Simulation summary

According to vdW-DF3-opt2, a neutral Nb vacancy in HfNbTe4 [P-3m1] (24-atom cell) has a density of states within about 0.4 eV of the Fermi level of 0.494 states/eV per atom.
According to GGA-PBEsol, O$_6$ScTi$_2$V [R3] has a density of states within about 0.4 eV of the Fermi level of 0.466 states/eV per atom, a spin polarisation near the Fermi level of -9.74 % and a largest spin moment on one atom of 1.652 μB.
At the r²SCAN level, an yttrium dopant on a tantalum site (Y$_{\mathrm{Ta}}$) in hexagonal B$_2$Ta (x_Y = 4.17%) (remark: doubtful: the k-mesh, or the interpolation on it, may be too coarse) shows a density of states within about 0.4 eV of the Fermi level of 0.289 states/eV per atom.
According to HISS, Cd substituting for Ni in B2 NiAl [Pm-3m] (1 in 16) has a density of states within about 0.4 eV of the Fermi level of 0.270 states/eV per atom.
According to OFR2, Te substituting for S (site 1 of 2) in Sc4S3 [Cmmm] (1 in 12) has a density of states within about 0.4 eV of the Fermi level of 0.586 states/eV per atom.
At the optB86b-vdW level, GaPtSr [P6$_3$/mmc] shows a density of states within about 0.4 eV of the Fermi level of 0.580 states/eV per atom.
According to r²SCAN, Sr4CdInSn2 [Pmm2] has a density of states within about 0.4 eV of the Fermi level of 0.594 states/eV per atom.
According to r2SCAN+D3(BJ), La4Te2SeS [P2/m] (remark: doubtful: the average over energy may be far from the value at the Fermi level itself, and can even change the other way) has a density of states within about 0.4 eV of the Fermi level of 0.498 states/eV per atom.
According to r2SCAN+SOC, neutral carbon in an interstitial position (C$_{\mathrm{i}}$) in Ca$_2$Ga$_3$HfPt$_4$ [P-4m2] (30-atom simulation cell) has a density of states within about 0.4 eV of the Fermi level of 0.372 states/eV per atom.
At the r²SCAN level, AlBaIrSr [Cm] shows a density of states within about 0.4 eV of the Fermi level of 0.758 states/eV per atom, a shear modulus (Hill average) of 6.97 GPa, a Young's modulus (Hill average) of 19.11 GPa, a Poisson's ratio (Hill average) of 0.371, a longitudinal speed of sound in a polycrystal of 2.547 km/s and a transverse speed of sound in a polycrystal of 1.153 km/s.
According to r²SCAN, Co substituting for Ni (5-fold site) in SrNi2Ga2 [Cmme] (1 in 12) has a density of states within about 0.4 eV of the Fermi level of 0.606 states/eV per atom.
At the rev-vdW-DF2 level, HfSeTe [Pm] shows a density of states within about 0.4 eV of the Fermi level of 0.161 states/eV per atom.
According to GGA-PBEsol, a neutral yttrium interstitial (Y$_{\mathrm{i}}$) in CuIn$_5$Y [P4/mmm] (28-atom simulation cell) has a density of states within about 0.4 eV of the Fermi level of 0.381 states/eV per atom.
At the mBEEF level, Al$_3$Ru$_4$Ti [I4/mmm] shows a density of states within about 0.4 eV of the Fermi level of 0.662 states/eV per atom.
According to GGA-PBEsol, AlCdGaTi [Pmm2] has a density of states within about 0.4 eV of the Fermi level of 0.381 states/eV per atom.
According to DFT-LDA, NbS$_8$Sn$_2$Zr [Pm] has a density of states within about 0.4 eV of the Fermi level of 0.236 states/eV per atom.